DFT results

Formula  Symmetry  Case  Functional  Remark  Surface energy [J/m2]
TiSi  Cmmm  (010) face, 8.3 Å thick film  r²SCAN  -  1.2
Nb₂Ni₂GeSi  Pmc2₁  (010) face, 21.3 Å thick film  HSE  doubtful: it includes the strain energy of another functional's geometry  2.6
La₃Co₃Bi  P6₃/m  (0001) face, 10.6 Å thick film  HSE  doubtful: it includes the strain energy of another functional's geometry  1.1
Nb₇Rh₆  R3̄m  (101̄1) face, 13.3 Å thick film  SevenNet-0 (machine-learned potential)  -  2.1
Hf₅Bi₄  I4/m  (001) face, 7.6 Å thick film  r²SCAN  -  1.2
Sc₃Au₂Cu  P4/mmm  (110) face, 11.7 Å thick film  r²SCAN  -  1.3
FeCo7  P-6m2  (11-20) surface, 4.9 Å film  GGA-PBEsol  -  2.9
Sc₃Pd₇  C2/m  (100) face, 14.1 Å thick film  r2SCAN+SOC  doubtful: it includes the strain energy of another functional's geometry  1.5
NbMoCr₂C₂  P4mm  (110) face, 6.5 Å thick film  r²SCAN  -  1.9
Ca₃Pd₂In₃Ge  P6̄2m  (101̄0) face, 19.7 Å thick film  r²SCAN  -  0.9
rocksalt RaO  -  (110) face, 4.0 Å thick film  PET-MAD-S 1.6 (machine-learned potential)  -  0.3
SrLa₅In₆  Immm  (001) face, 8.3 Å thick film  GGA-PBEsol  -  0.9
TaCo2Ga  Fm-3m  (110) surface, 6.2 Å film  GGA-PBEsol  -  2.3
Mg₃RuRh₂Sn₃  P6̄2m  (101̄0) face, 13.0 Å thick film  HSE  doubtful: it includes the strain energy of another functional's geometry  1.3
Sr2AuN  P21/m  (010) surface, 7.8 Å film  HSE  doubtful: it includes the strain energy of another functional's geometry  0.5
ScZr₅Ru₄  P4/mmm  (101) face, 12.7 Å thick film  r²SCAN  -  2.2
CeTi₂O₆  P3̄1m  (112̄0) face, 10.1 Å thick film  HSE12  doubtful: it includes the strain energy of another functional's geometry  1.0
thortveitite-type Ca₂As₂O₇  -  (110) face, 16.6 Å thick film  MACE-MPA-0+D3(BJ) (machine-learned potential)  doubtful: the cells may differ in a second way, such as a distortion that only some of them made, so their differences needn't come from the stated change  0.8
Cs2CaClI3  Immm  (010) surface, 6.0 Å film  r²SCAN  -  0.1
Rh₃Cu  R3̄m  (112̄0) face, 8.0 Å thick film  BEEF-vdW  doubtful: it includes the strain energy of another functional's geometry  2.2
AlSiP₃  Pnma  (001) face, 6.1 Å thick film  r²SCAN  -  0.5
Ru₅Rh  P6̄m2  (112̄0) face, 8.1 Å thick film  r²SCAN  -  3.5
Y₂Zn₆Ge₃  P6̄2m  (101̄0) face, 19.4 Å thick film  HSE  doubtful: it includes the strain energy of another functional's geometry  1.2
MgHf₅N₆  C2/m  (010) face, 14.2 Å thick film  GGA-PBEsol  -  3.4
YAgS₂  P4̄2₁m  (001) face, 12.2 Å thick film  HSE  -  0.6
BaAl₂Si₂  I4/mmm  (101) face, 12.0 Å thick film  GGA-PBEsol  -  0.9
HfZrCuSi4  Cmcm  (001) surface, 7.3 Å film  HSE  doubtful: it includes the strain energy of another functional's geometry  1.9
Nb₂Si  I4/mcm  (101) face, 5.9 Å thick film  HSE12s  doubtful: it includes the strain energy of another functional's geometry  2.6
RhIn₂  Fm3̄m  (110) face, 11.1 Å thick film  optB88-vdW  doubtful: it includes the strain energy of another functional's geometry  1.0
Zr2N  P-3m1  (10-10) surface, 11.3 Å film  WC  doubtful: it includes the strain energy of another functional's geometry  2.4
Fe₃CoNi  R3m  (112̄0) face, 4.9 Å thick film  EAM (force field)  not the ground state  1.9
BaIr₂  P4₃32  (001) face, 6.7 Å thick film  HSE  doubtful: it includes the strain energy of another functional's geometry  1.3